Simulation summary

1. Al₄Ti₂C₅ (R3̄m): r2SCAN ρ × λ (worst axis) 289 ×10⁻¹⁶ Ω m²
2. PtNiY (Imma): r2SCAN formation energy from the elements -0.86 eV/atom
3. Pt₃Rh₅ (P4/mmm): r2SCAN reflectivity at 450 nm 76 %, reflectivity at 550 nm 81 %, reflectivity at 633 nm 80 %, reflectivity at 650 nm 80 %
4. MgCu2In2 (P-3m1): r2SCAN elastic stiffness C11 125 GPa, elastic stiffness C12 53.2 GPa, elastic stiffness C13 37.4 GPa, elastic stiffness C33 225 GPa, elastic stiffness C44 44.7 GPa, elastic stiffness C14 -2.9 GPa